First-principles data

According to ωB97M-V/SMD//B3LYP-D4, the Si–H oxidation reaction between Si(OH)<sub>3</sub>-H and CH3C(O)OOH in water (with 3 extra water molecules treated explicitly, 1 mol L⁻¹ etchant, oxidation via a multistep mechanism) (remark: this method missed its lab check; in ωB97M-V/SMD it lies below a neighboring minimum, so is no barrier from that side) has a first transition-state free energy with respect to infinitely separated reactants (silicon–oxygen bond formation and hydrogen transfer, 25 °C) of 65.2 kJ/mol.
At the r2SCAN-D4/SMD//B3LYP-D4 level, the oxidation of the Si-Si bond in the silicon cluster model SiH<sub>2</sub>(OH)-SiH<sub>2</sub>F by H<sub>2</sub>O<sub>2</sub> in aqueous solution (with 3 extra water molecules treated explicitly, 1 mol L⁻¹ etchant, oxidation via a multistep mechanism) (remark: this method missed its lab check; in ωB97M-V/SMD it lies below a neighboring minimum, so is no barrier from that side) shows a first transition-state free energy with respect to infinitely separated reactants (silicon–oxygen bond formation and hydrogen transfer, 25 °C) of 17.6 kJ/mol.